DFT results

Ga on the C site in silicon carbodiimide nitride in Aea2 was studied in r2SCAN (remark: the spin is unsure), where its unpaired electrons (charge 0) equals 1, its unpaired electrons (charge -1) equals 0.0 and its unpaired electrons (charge -3) equals 0.0.